DFT results

At the r2SCAN level, TiV₅(1 1 0) [P1̄] shows an E_vac − EF of 3.75 eV.
At the r2SCAN level, the (130) surface of MnIr2 [Cmcm] shows an E_vac − EF of 4.92 eV.
According to r2SCAN, the (110) surface of Fe2MoAl [Fm-3m] has an E_vac − EF of 4.72 eV.
At the r²SCAN+rVV10 level, NiGa₂(1 1 4) [I4/mmm] (no spin) shows an E_vac − EF of 4.76 eV.
According to r2SCAN, MnFeAl(1 0 2) [P4/nmm] has an E_vac − EF of 4.29 eV.
According to r2SCAN, V₅Pt(1 1 0) [C2/m] has an E_vac − EF of 3.66 eV.
At the r2SCAN level, Ru₃Si(1 0 2) [P4/mmm] shows an E_vac − EF of 5.12 eV.
At the r2SCAN level, Mn₂ZnN(1 5 0) [Cmcm] shows an E_vac − EF of 3.97 eV.
According to r2SCAN, the (110) surface of Hf3TaGa2 [Fmm2] has an E_vac − EF of 3.84 eV.
According to r2SCAN, the (100) surface of Mn2Ga3 [P4/m] has an E_vac − EF of 4.65 eV.
At the r2SCAN level, Sb₃AsTe₃(112̄0) [R3m] shows an E_vac − EF of 4.71 eV.
At the r2SCAN level, GdFeSi(0 0 1) [P4/nmm] shows an E_vac − EF of 2.60 eV.
At the r2SCAN level, BaCu₄S₄(1 3 0) [I4/m] shows an E_vac − EF of 4.99 eV.
At the r²SCAN+rVV10 level, the (112) surface of AcAgBi2 [P4/nmm] shows an E_vac − EF of 4.01 eV.
According to r2SCAN, Re₂Be(3 1 0) [I4/mcm] has an E_vac − EF of 4.80 eV.
According to r2SCAN, Fe₃CoGa(0 1 0) [Cm] has an E_vac − EF of 4.74 eV.
At the r2SCAN level, Sc₅O₆(1 0 1̄) [C2/m] shows an E_vac − EF of 1.80 eV.
At the r2SCAN level, Li₃RhAl₄(2 1 1) [Im3̄m] shows an E_vac − EF of 3.54 eV.
According to r2SCAN, Zr₃Tc₂Zn(112̄0) [P3̄m1] has an E_vac − EF of 4.12 eV.
According to r2SCAN, Au₂ZnGa₂(011̄1) [P3̄m1] has an E_vac − EF of 4.35 eV.
According to r2SCAN, Ta₂AuAl₃(112̄2) [P6₃/mmc] has an E_vac − EF of 4.37 eV.
According to r2SCAN, FeB₄(1 0 1) [Pnnm] has an E_vac − EF of 4.82 eV.
According to r2SCAN, Hf₂ZrO(0 1 0) [Cc] has an E_vac − EF of 3.68 eV.
According to r2SCAN, Mn₂Fe(1 1 0) [I4/mmm] has an E_vac − EF of 4.36 eV.